Simulation summary

crystal  system  method  remark  result
bare Ru(0001)  H2 adsorbed on a full inhibitor layer of butylphosphonic acid (bound by BuPO3H2 → PC4H10O3* + ½ H2; 5.7 per nm²), 1.57 nm² cell, gas at 10 Pa  transition-state theory on optB88-vdW//r2SCAN+rVV10  r2SCAN+rVV10 missed its lab check on layers' densities and losses; includes a rearrangement of the surface  log10(θ) at adsorption-desorption equilibrium for the intact molecule, 250 °C, reactions ignored -9.5
amorphous HfO<sub>2</sub> film surface with an areal OH density of 6.7/nm²  H2 adsorbed on a full inhibitor layer of 3-hexyne (bound by hexyne + H* → C6H11*; 2.5 per nm²), 10 Pa gas pressure, 1.19 nm² cell  transition-state theory on r2SCAN+rVV10  this method missed its lab check on layers' densities and losses; one patch of a glass that a learned potential made  log10(θ) at adsorption-desorption equilibrium for the intact molecule, 250 °C, reactions ignored -8.3
β-Si3N4(0001) with 6.0 OH and 6.0 NH per nm²  trichloro(cyclopentadienyl)hafnium adsorbed, 1.50 nm² cell, gas at 10 Pa  transition-state theory on ωB97M-V//r2SCAN+rVV10  not checked against measurements; includes a surface proton's move; the slab has a lower form  log10(θ) at adsorption-desorption equilibrium for the intact molecule, 250 °C, reactions ignored -2.8
bare Cu(111)  HfCl4 adsorbed on a full inhibitor layer of pivalic acid (bound by tBuCOOH → C5H9O2* + ½ H2; 3.4 per nm²), less one molecule per cell,, 1.48 nm² cell, gas at 10 Pa  transition-state theory on optB88-vdW//r2SCAN+rVV10  not checked against measurements; the inhibitors move aside, over an unknown barrier; with estimated vibrations  log10(θ) at adsorption-desorption equilibrium for the intact molecule, 250 °C, reactions ignored 0.0
amorphous SiO<sub>2</sub> film surface with an areal OH density of 4.1/nm²  tricarbonyl(cycloheptatriene)molybdenum adsorbed, 10 Pa gas pressure, 1.45 nm² cell  transition-state theory on ωB97M-V//r2SCAN+rVV10  not checked against measurements; one patch of a glass that a learned potential made; the slab has a lower form  log10(θ) at adsorption-desorption equilibrium for the intact molecule, 250 °C, reactions ignored -5.0
amorphous InGaZnO<sub>4</sub> film surface with an areal OH density of 6.9/nm²  MoO2Cl2 adsorbed on a full inhibitor layer of aniline (bound by aniline + OH* → C6H6N* + H2O; 4.3 per nm²), less one molecule per cell,, 10 Pa gas pressure, 1.16 nm² cell  transition-state theory on r2SCAN+rVV10  not checked against measurements; one patch of a glass that a learned potential made; the slab has a lower form; with estimated vibrations  log10(θ) at adsorption-desorption equilibrium for the intact molecule, 400 °C, reactions ignored -5.5
amorphous TiO2 with 4.1 OH per nm²  MoO2Br2 adsorbed, 1.46 nm² cell, gas at 10 Pa  transition-state theory on HSE06-D3(BJ)//r2SCAN+rVV10  not checked against measurements; one patch of a glass that a learned potential made  log10(θ) at adsorption-desorption equilibrium for the intact molecule, 250 °C, reactions ignored -2.8
bare Mo(110)  MoCl5 adsorbed on a full inhibitor layer of trichloro(propyl)silane (bound by Si(nPr)Cl3 → SiC3H7* + 3 Cl*; 2.0 per nm²), 1.54 nm² cell, gas at 10 Pa  transition-state theory on r2SCAN+rVV10  not checked against measurements; the inhibitors move aside, over an unknown barrier; with estimated vibrations  log10(θ) at adsorption-desorption equilibrium for the intact molecule, 400 °C, reactions ignored 0.0